Computed values

C5 Ta2 Zr4 (#12) by DFT-r2SCAN => formation energy -0.92 eV atom⁻¹
Ag1 Ga1 Te3 Zn1(011) slab (#21) by r2SCAN+rVV10 => surface energy σ 0.39 J m⁻²
Ga2 Ge1 S1 (#122) by DFT-r2SCAN => ρ_calc 4.59 g/cm³, ΔE vs. competing phases 11 meV per atom, atomisation energy per atom 3.51 eV atom⁻¹
Re1 S5 Se1 Ta2(001) slab (#8) by DFT-r2SCAN => surface energy σ 0.04 J m⁻²